Calculated properties

| crystal | symmetry | case | method | remark | structural energy difference relative to the P6/mmm form [meV atom⁻¹] |
|---|---|---|---|---|---|
| titanium (Ti) | No. 225 | - | PW91 | doubtful: it includes the strain energy of another functional's geometry | 64.63 |
| Ru3LaSi2 | No. 191 | relaxed from P63/m | SevenNet-0 (machine-learned potential) | - | -0.01 |
| tungstic oxide (WO3) | No. 221 | - | DFT-r2SCAN | doubtful: it includes the strain energy of another functional's geometry | -2.21 |
| WS3 | P4/mbm | - | PET-OMat-S (machine-learned potential) | doubtful: it relaxed to a cell whose proportions differ from the given one's by over 8% | -189.7 |